CoVO3(PO4) in P21, element: Li by r2SCAN+U -> average binding energy Eb of Li inserted into the lattice voids 5.48 eV, average lithium insertion voltage 5.48 V, ΔV/V0 on Li insertion 8.4 %, lithium uptake in atoms per formula unit 1, ΔE vs. competing phases (Li-filled host) 29 meV per atom
V4Ir2CN in P-3m1 by r²SCAN -> E_form -0.78 eV per atom
Cs2NaLaI6 in Fm-3m, No. 225 by GGA-PBE -> E_form -1.51 eV per atom
ZnMnTi2O6 in R3, No. 146 by r²SCAN -> E_form -2.71 eV per atom